Simulation summary

| compound | space group | case | functional | remark | result |
|---|---|---|---|---|---|
| ZB GaAs | - | interstitial Ir (Irᵢ), total magnetic moment 1 μB for q = +2 and 2 μB for q = +1 | DD-r2SCAN | the spin is unsure; such values missed their lab check | vertical emission energy for radiative electron capture at charge state +2 1.06 eV; E_opt (vertical), electron photoionization to the conduction band from charge +1 1.26 eV; vertical luminescence energy for valence-band hole capture, initial defect charge +1 0.09 eV; vertical hole photoionization energy of the defect in charge state +2 0.29 eV |
| gas-phase reaction Si(OMe)4 + NH3 → Si(NH2)(OMe)3 + MeOH | - | - | PBE0-D3(BJ) | not checked against measurements | enthalpy of reaction at 298 K 45.3 kJ/mol; ΔS(298 K, 1 bar) for the reaction 30 J/(mol K) |
| Mg_Co in CoSi(100) (Co/Si-terminated, site depth 0.1 Å) | - | Mg shifts off the site during geometry optimization | rev-vdW-DF2 | this method missed its lab check on pure metals; the clean slab may be magnetic | ΔE for host + Mg(s) → host with Mg replacing one Co + Co(s, ferromagnetic) 0.17 eV |
| amorphous indium-zinc oxide (1:1 In:Zn) | - | O atom (bonded to 3 In and 1 Zn; 3.83 Å from the defect) (the lower in coupling of 2 such) at an O vacancy (charge +2; the missing O was bonded to 4 In; nearest metals In at 1.8 Å, In at 2.3 Å, In at 2.7 Å, In at 2.7 Å and In at 3.4 Å) | HSE06 on r2SCAN geometries | such values missed their lab check; a learned potential made the glass; the structure isn't a minimum in HSE06; includes a lasting rearrangement of the glass | ¹⁷O quadrupole coupling constant (C_Q) -2.21 MHz |
| reaction Mo((CH3)3CN)2Cl2* → Mo(CH3C(CH2)(CH3)N)((CH3)3CN)Cl2* + H* on Mo(110) | - | - | RPBE//rev-vdW-DF2 | it probably has a faster way to split | Ea from the adsorbed reactant 0.86 eV; transition-state energy referenced to the vapor-phase reactant -1.46 eV |
| single Ru adatom on Ru(0001) with 25% of the surface-layer atoms replaced by Bi | - | - | PBEsol | the same calculation in r2SCAN+rVV10 missed its lab check on metal adatoms; the clean slab's structure differs between functionals; the added element's arrangement is assumed | adatom adsorption energy, E_ads = E(slab+atom) − E(slab) − E(atom) -5.855 eV |
| the Ni vacancy on Al/Ni-terminated D513 Ni2Al3(01-11) | - | ideal cut, lowest-energy termination | PBEsol | the same calculation in r2SCAN missed its lab check on pure metals' adatoms; this ideal face wouldn't be stable in equilibrium | Em (∥ [100]) 1.97 eV |
| monoclinic ZrO2 | P21/c | Hg on Zr's site, net spin 1 μB at charge -1 and 0 μB at charge -2 | r2SCAN | one charge is never the lowest (negative U); the host also self-traps holes; such barriers missed their lab check, and real ones can be far lower | activation barrier for capture of a hole at charge -2, Marcus model 0.01 eV |
| β-Si3N4(0001) with 6.0 NH2 and 6.0 NH per nm² | - | Cl atom (in Cl3H2NTa; bonded to Ta; one of 3 alike) of the adsorbed product of the step N-TaCl4* + NH3 → N-TaCl3(NH2)* + HCl (earlier: TaCl5 binds at N-H and loses Cl as HCl), coverage 0.67 per nm² | r2SCAN ΔSCF on r2SCAN+rVV10 geometries | its lab check passed, but had no case like this; the product may have lower forms | Cl 2p3/2 XPS peak position on a binding-energy scale zeroed at the adsorbate-free surface's vacuum level and calibrated with one measured line 202.47 eV |
| RhCl(PF₃)* dissociation into RhCl* and PF₃* on Rh(111) with 4.0 preadsorbed CO per nm² | - | 1.01 nm² surface supercell | harmonic transition-state theory on r2SCAN+rVV10//rev-vdW-DF2 | the same calculation in rev-vdW-DF2 missed its lab check on clean surfaces' barriers; the slab's lower magnetic state isn't used | log10 of the forward rate coefficient in s⁻¹ at 200 °C 6.8; log10 of the forward rate coefficient in s⁻¹ at 300 °C 7.8; log10 of the forward rate coefficient in s⁻¹ at 400 °C 8.5; log₁₀(k_−1/s⁻¹), reverse step, per site with θ = 1 for each reacting adsorbate, T = 300 °C 7.0 |
| Si(100)-(2×1) with one OH and one H on each dimer, all OH on the same side of the dimer row | - | etch step (*Si)2(*SiH)Si(OH) + HF(g) → (*Si)2SiF(OH) + *SiH2 (HF breaking the Si-Si dimer bond), surface unit cell of 1.18 nm² | transition-state theory on HSE06-D3(BJ)//r2SCAN+rVV10 | r2SCAN+rVV10 missed its lab check on barriers; a higher saddle may lie on the way; a lower path may exist | common logarithm of the reaction frequency per free site in s⁻¹ at 250 °C, gas supplied at 1 Torr -9.4; common logarithm of the reaction frequency per free site in s⁻¹ at 600 °C, gas supplied at 1 Torr -4.4; log10 of the first-order rate constant in s⁻¹ for reaction of the adsorbed reactant at 25 °C -19.3; log10 of the first-order rate constant in s⁻¹ for reaction of the adsorbed reactant at 250 °C -5.3; log10 of the first-order rate constant in s⁻¹ for reaction of the adsorbed reactant at 600 °C 2.2 |
| aqueous [Zn(C3H6NO3)(H2O)4]⁺ | - | octahedral, singlet, ligand bound by 1 amine N and 1 carboxyl O, protonated at alcohol O; ligand, in any protonation state: L-serinate | B3LYP-D4/C-PCM with no outer waters | - | O–H distance for the bond involving the most positive hydrogen atom 0.971 angstrom; zero-point vibrational energy (ZPVE) 529.1 kJ/mol; coordination number of zinc 6 |
| dehydrated amorphous SiO₂ with strained, exposed Si sites and 1.4 free OH/nm² | - | N atom (bonded to 3 Si, and to Si of the surface) of intact adsorbed trisilylamine, at a coverage of 0.69/nm² | r2SCAN on r2SCAN+rVV10 geometries | one small patch, and a learned potential made the glass; the surface is metastable, as it has a lower form; at best metastable, as a reacted form is lower | initial-state Bader charge of N (no core hole) -2.33 e; Q_Bader of N (final state, incl. core-hole charge) -1.77 e; increase in the adsorbate's Bader electron population with the core hole (an overestimate of the charge transfer) 0.15 |
| hydrolysis of the Si–C bond of Si(OH)₃-CH₃ (a low-k organosilicate cluster model) in aqueous solution | - | neat H₂O, 3 added explicit H₂O, direct route other than the lowest-lying one located, no intermediate adduct | ωB97M-V/SMD//B3LYP-D4 | this method missed its lab check | Gibbs free energy barrier at 25 °C (largest rise from the reactants or any preceding minimum) 209.2 kJ/mol |
| bare α-Al2O3(0001) | - | surface Al atom (bonded to 3 O, and to F of the adsorbate; 0.7 Å above the adsorbate-free surface's top heavy atom; one of 2 alike) beside reacted MoF6 (split into F4Mo (on Al and O) and 2 × F (on Al)), coverage 0.73 per nm² | r2SCAN ΔSCF on r2SCAN+rVV10 geometries | its lab check passed, but had no case like this; other products may be lower | ΔBE(Al 2p3/2) vs. the substrate peak 0.18 eV; initial-state term of ΔEB(Al 2p3/2) relative to the substrate line -0.40 eV; final-state component of the Al 2p3/2 CLS (referenced to the substrate line) 0.58 eV |
| low-k organosilicate glass (SiCOH) with a 1:3 CH3:Si ratio (Si₃₀C₁₀O₅₅H₃₀ supercell) | - | reaction Si-O + NH3 → Si-NH2 + H-O of one molecule with one Si-O bond, initial state with the molecule next to one 1.63 Å bond chosen for a low-lying TS, where the attacked Si has 4 O neighbors and the leaving O has 2 Si, at 126° to that bond | r2SCAN+rVV10 | the glass is a bond-switching model | r(Si_attacked–O_leaving) 1.63 angstrom; Si(attacked)–N(molecule) distance 5.19 angstrom; distance between the attacking molecule's nitrogen and the transferring hydrogen 1.02 angstrom; distance between the leaving-group oxygen and the transferring hydrogen 4.60 angstrom |